Calculations on Al on Pd's site paired with one Pd vacancy in Pd2Al3 in P-3m1 with r2SCAN (remark: this method missed its lab check on diffusion in compounds; a lower path may exist) yield an Em in the basal plane of 1.99 eV, a sum of defect formation energy and basal-plane migration barrier, stoichiometric crystal at 300 °C of 3.44 eV, a migration energy in the basal plane, referenced to the lowest-energy metastable state on the migration path of 1.85 eV, an Em along c of 2.65 eV, a Q∥c (formation plus migration), stoichiometric crystal at 300 °C of 4.10 eV and a migration energy along c, referenced to the lowest-energy metastable state on the migration path of 2.50 eV. With r2SCAN, we obtain for migration of the Ag interstitial in α-alumina in R-3c (path: the lowest for long-range travel within one plane, charge +1) (remark: not checked against measurements) an activation barrier for hopping of 1.50 eV. Calculations on interstitial Si in TiSi in Pnma with r2SCAN (remark: this method missed its lab check on diffusion in compounds) yield a migration energy along a of 0.73 eV, a total activation enthalpy of diffusion along [100], ΔHf + ΔHm, at stoichiometry and 300 °C of 5.11 eV, an Em along b of 1.57 eV, an activation energy for diffusion along b (formation + migration), stoichiometric crystal at 300 °C of 5.94 eV, an Em along c of 1.57 eV and a Q∥c (formation plus migration), stoichiometric crystal at 300 °C of 5.94 eV. Calculations on migration of the F interstitial in tetragonal germanium dioxide (path: the lowest for long-range travel along one line, charge -1) with r2SCAN (remark: not checked against measurements) yield an activation barrier for hopping of 0.10 eV.